{"formula": "orthorhombic CdPb3S4", "sg": "Imm2", "case": "In(Pb) (5-fold site), 1-in-9 replacement", "xc": "rev-vdW-DF2", "remark": "doubtful: the moment doesn't fit the electron count, so bands are partly filled on this k-mesh", "total magnetic moment per cell [Bohr magnetons]": 0.686, "maximum local spin moment [Bohr magnetons]": 0.141}
{"formula": "chalcopyrite magnesium silicon diphosphide", "case": "Re(Mg), 6.25% Re doping", "xc": "r2SCAN+D3(BJ)-ATM", "total magnetic moment per cell [Bohr magnetons]": 1, "maximum local spin moment [Bohr magnetons]": 0.370}
{"formula": "monoclinic Ba2MnO3", "sg": "C2/c", "case": "La(Ba) (site 2 of 2), 1-in-8 replacement", "xc": "mTASK", "remark": "not the ground state", "total magnetic moment per cell [Bohr magnetons]": 19, "maximum local spin moment [Bohr magnetons]": 4.511}
{"formula": "hexagonal AgBa2LiP2", "sg": "P-6m2", "case": "Pd(Li), 1-in-4 replacement", "xc": "HISS", "remark": "doubtful", "total magnetic moment per cell [Bohr magnetons]": 0.000, "maximum local spin moment [Bohr magnetons]": 0.093}
{"formula": "monoclinic Br5Na3Rb2", "sg": "C2/m", "case": "V(Rb)^{0}, supercell of 30 atoms", "xc": "vdW-DF2", "total magnetic moment per cell [Bohr magnetons]": 0.977, "maximum local spin moment [Bohr magnetons]": 0.089}
{"formula": "M-type LuTaO4", "sg": "C2/c", "case": "Te substituting for Ta, 1 in 4", "xc": "DFT (PBEsol)", "total magnetic moment per cell [Bohr magnetons]": 1, "maximum local spin moment [Bohr magnetons]": 0.154}
{"formula": "monoclinic La2MgO6Ti", "sg": "P21/c", "case": "Si(O) (site 3 of 3), 1-in-24 replacement", "xc": "DFT (PBEsol)", "total magnetic moment per cell [Bohr magnetons]": 2, "maximum local spin moment [Bohr magnetons]": 0.557}
{"formula": "monoclinic Br4HgTi2", "sg": "C2/m", "case": "Hg(Ti)^{0}, supercell of 28 atoms", "xc": "DFT (PBEsol)", "total magnetic moment per cell [Bohr magnetons]": 0.000}